First-principles data

amorphous Al2O3 surface bearing 7.2 OH groups per nm², reaction [C2H3O2]* + MoO2Cl2 → Cl* + [C2H3O2]MoO2Cl* at a full inhibitor layer of acetic acid (bound by AcOH + OH* → C2H3O2* + H2O; 5.4 per nm²), less one molecule per cell,, 10 Pa gas pressure, 1.11 nm² cell / transition-state theory on rev-vdW-DF2//r2SCAN+rVV10 (remark: not checked against measurements; one patch of a glass that a learned potential made; the product can fall back, so it assumes a further step that takes 1 s; the reference layer relaxed to a lower form; the slab has a lower form; with estimated vibrations) / log10 of the site-normalized net reaction rate in s⁻¹ at 250 °C, with competing channels neglected: -14.4 / log10 of the site-normalized net reaction rate in s⁻¹ at 400 °C, with competing channels neglected: -14.3 / log10 of the site-normalized net reaction rate in s⁻¹ at 550 °C, with competing channels neglected: -14.2
Ru(0001) (clean surface), reaction Ru(tmm)(CO)3 → C7H5O3Ru* + H* (by C-H scission; Ru(tmm)(CO)3 = tricarbonyl(trimethylenemethane)ruthenium) at a full inhibitor layer of hexanethiol (bound by HexSH → C6H13S* + ½ H2; 5.7 per nm²), 10 Pa gas pressure, 1.57 nm² cell / transition-state theory on rev-vdW-DF2//r2SCAN+rVV10 (remark: not checked against measurements; from a constrained structure, not a true saddle; the final products' energy is unknown; the inhibitors move aside, over an unknown barrier; with estimated vibrations) / log10 of the site-normalized net reaction rate in s⁻¹ at 150 °C, with competing channels neglected: -47.7 / log10 of the site-normalized net reaction rate in s⁻¹ at 250 °C, with competing channels neglected: -38.9 / log10 of the site-normalized net reaction rate in s⁻¹ at 350 °C, with competing channels neglected: -32.8
amorphous SiO2 with 4.1 OH per nm², reaction O-H* + MoO2Br2 → O-MoO2Br* + HBr, 1.45 nm² cell, gas at 10 Pa / transition-state theory on ωB97M-V//r2SCAN+rVV10 (remark: r2SCAN+rVV10 missed its lab check on sticking probabilities; one patch of a glass that a learned potential made; the slab has a lower form) / log10 of the site-normalized net reaction rate in s⁻¹ at 150 °C, with competing channels neglected: -1.0 / log10 of the site-normalized net reaction rate in s⁻¹ at 250 °C, with competing channels neglected: -1.1 / log10 of the site-normalized net reaction rate in s⁻¹ at 350 °C, with competing channels neglected: -1.1 / log10 of the site-normalized net reaction rate in s⁻¹ at 450 °C, with competing channels neglected: -1.1
W(110) (clean surface), reaction Ru(C6H6)(chd) → C12H13Ru* + H* (by C-H scission; Ru(C6H6)(chd) = (benzene)(1,3-cyclohexadiene)ruthenium), 10 Pa gas pressure, 1.13 nm² cell / transition-state theory on optB88-vdW//r2SCAN+rVV10 (remark: r2SCAN+rVV10 missed its lab check on sticking probabilities; crowded by its periodic images; the adsorbed molecule has a nearly broken bond) / log10 of the site-normalized net reaction rate in s⁻¹ at 150 °C, with competing channels neglected: -0.6 / log10 of the site-normalized net reaction rate in s⁻¹ at 250 °C, with competing channels neglected: 2.0 / log10 of the site-normalized net reaction rate in s⁻¹ at 350 °C, with competing channels neglected: 3.6 / log10 of the site-normalized net reaction rate in s⁻¹ at 450 °C, with competing channels neglected: 4.0